Task: estimate the HISS result for Pt4AuNi5 (space group P4/mmm) (spins ferromagnetic).
Answer: density of states within about 0.4 eV of the Fermi level 0.297 states/eV per atom, spin polarisation near the Fermi level -37.35 % and largest spin moment on one atom 1.357 μB